## Co2Al2Si in #116
r²SCAN results
mass per unit volume: 5.36 g/cm³
E_compound − E_competing phases: 183 meV per atom
cohesion energy: 4.56 eV atom⁻¹
DOS(E_F): 0.27 per eV per atom

## K4FeTe3 in #62
r²SCAN results
mass per unit volume: 3.02 g/cm³
E_compound − E_competing phases: 25 meV per atom
cohesion energy: 2.83 eV atom⁻¹

## Ca2Cu3Mn3Ti2Tc6O24 in #1
r2SCAN+U results
mass per unit volume: 5.83 g/cm³
E_compound − E_competing phases: 35 meV per atom

## YMnAlSi2 in #164
r²SCAN results
mass per unit volume: 3.78 g/cm³
cohesion energy: 4.49 eV atom⁻¹
DOS(E_F): 0.206 per eV per atom

## Bi2CuO6 in P21/c
r²SCAN results
mass per unit volume: 8.36 g/cm³
E_compound − E_competing phases: 88 meV per atom
cohesion energy: 3.66 eV atom⁻¹
DOS(E_F): 0.24 per eV per atom

## PdTa2O7 in #15
r2SCAN+rVV10 results
mass per unit volume: 8.49 g/cm³
E_compound − E_competing phases: 31 meV per atom
cohesion energy: 6.42 eV atom⁻¹

## MnFe5B3 in #63
r²SCAN results
mass per unit volume: 7.17 g/cm³
E_compound − E_competing phases: 22 meV per atom

## CaAu3BiF2 in P-4m2
r²SCAN results
mass per unit volume: 10.41 g/cm³
E_compound − E_competing phases: 225 meV per atom
cohesion energy: 3.94 eV atom⁻¹
DOS(E_F): 0.20 per eV per atom

## BaLaNbO5 in P3
r²SCAN results
mass per unit volume: 6.37 g/cm³
E_compound − E_competing phases: 81 meV per atom
cohesion energy: 6.62 eV atom⁻¹

## SbSiTe4 in #194
r2SCAN+rVV10 results
mass per unit volume: 6.15 g/cm³
E_compound − E_competing phases: 196 meV per atom
cohesion energy: 2.86 eV atom⁻¹
DOS(E_F): 0.48 per eV per atom

## olivine-type Mg2GeS4
r²SCAN results
mass per unit volume: 2.87 g/cm³
E_compound − E_competing phases: -38 meV per atom
cohesion energy: 3.90 eV atom⁻¹

## delta′-niobium(III) nitride
r²SCAN results
mass per unit volume: 8.33 g/cm³
cohesion energy: 6.92 eV atom⁻¹
DOS(E_F): 0.172 per eV per atom
lab value: NbN (NaCl type, Fm-3m): cohesive energy 7.405 eV per atom; NbN (hexagonal): density 8.43 g/cm³

## BaMn2N2 in #15
r²SCAN results
mass per unit volume: 6.11 g/cm³
E_compound − E_competing phases: 4 meV per atom
cohesion energy: 4.29 eV atom⁻¹

## Cu7NiAl8S16 in P-4m2
GGA-PBEsol results
mass per unit volume: 3.57 g/cm³
E_compound − E_competing phases: 27 meV per atom
DOS(E_F): 0.06 per eV per atom

## TmYMn2C2 in P-4m2
r²SCAN results
mass per unit volume: 6.71 g/cm³
E_compound − E_competing phases: 5 meV per atom
DOS(E_F): 0.27 per eV per atom

## Ba8MgCr2TiRu4O24 in P4/mmm
r²SCAN results
mass per unit volume: 6.72 g/cm³
E_compound − E_competing phases: 31 meV per atom
cohesion energy: 5.56 eV atom⁻¹

## Cu3Sn2O5 in P1
r2SCAN+rVV10 results
mass per unit volume: 6.30 g/cm³
E_compound − E_competing phases: 232 meV per atom
cohesion energy: 4.46 eV atom⁻¹

## AgCuO2 in #12
r²SCAN results
mass per unit volume: 7.03 g/cm³
E_compound − E_competing phases: 28 meV per atom
cohesion energy: 3.59 eV atom⁻¹
DOS(E_F): 0.15 per eV per atom

## Co2HfGe in #62
r²SCAN results
mass per unit volume: 10.88 g/cm³
E_compound − E_competing phases: 141 meV per atom
cohesion energy: 5.26 eV atom⁻¹
DOS(E_F): 0.34 per eV per atom

## MoAgSi2 in P21/m
r²SCAN results
mass per unit volume: 7.26 g/cm³
E_compound − E_competing phases: 247 meV per atom
cohesion energy: 4.57 eV atom⁻¹
DOS(E_F): 0.43 per eV per atom

## BaZn5O in #63, NM calculation
r²SCAN results
mass per unit volume: 6.76 g/cm³
cohesion energy: 2.51 eV atom⁻¹
DOS(E_F): 0.222 per eV per atom

## BiGeS4 in #2
r2SCAN+rVV10 results
mass per unit volume: 4.52 g/cm³
E_compound − E_competing phases: 42 meV per atom
cohesion energy: 3.50 eV atom⁻¹

## TiInC in #123
r²SCAN results
mass per unit volume: 6.43 g/cm³
E_compound − E_competing phases: 560 meV per atom
cohesion energy: 4.99 eV atom⁻¹
DOS(E_F): 0.48 per eV per atom

## KNbO2 in #194
r2SCAN+rVV10 results
mass per unit volume: 5.45 g/cm³
E_compound − E_competing phases: -8 meV per atom
cohesion energy: 5.73 eV atom⁻¹

## Hf2SnO5 in #29
r2SCAN+rVV10 results
mass per unit volume: 8.97 g/cm³
E_compound − E_competing phases: 22 meV per atom
cohesion energy: 7.13 eV atom⁻¹

## SrTi2H6 in #2
r²SCAN results
mass per unit volume: 3.11 g/cm³
E_compound − E_competing phases: 161 meV per atom
cohesion energy: 3.22 eV atom⁻¹
DOS(E_F): 0.15 per eV per atom

## NbNSe in #166
r2SCAN+rVV10 results
mass per unit volume: 6.21 g/cm³
E_compound − E_competing phases: -59 meV per atom
cohesion energy: 5.85 eV atom⁻¹

## Cu2Ni3S4 in #2
r2SCAN+rVV10 results
mass per unit volume: 5.19 g/cm³
E_compound − E_competing phases: 23 meV per atom
cohesion energy: 4.31 eV atom⁻¹
DOS(E_F): 0.49 per eV per atom

## BaZnO in #123
r²SCAN results
mass per unit volume: 5.98 g/cm³
E_compound − E_competing phases: 129 meV per atom
cohesion energy: 3.86 eV atom⁻¹
DOS(E_F): 0.24 per eV per atom

## Cu3AgPO2 in #1
r2SCAN+rVV10 results
mass per unit volume: 6.69 g/cm³
E_compound − E_competing phases: 94 meV per atom
cohesion energy: 4.33 eV atom⁻¹
DOS(E_F): 0.17 per eV per atom

## AcSbS3 in P21/c
r2SCAN+rVV10 results
mass per unit volume: 5.62 g/cm³
E_compound − E_competing phases: -31 meV per atom
cohesion energy: 4.64 eV atom⁻¹

## YCoMnF7 in P63mc
r2SCAN+U results
mass per unit volume: 3.53 g/cm³
E_compound − E_competing phases: 188 meV per atom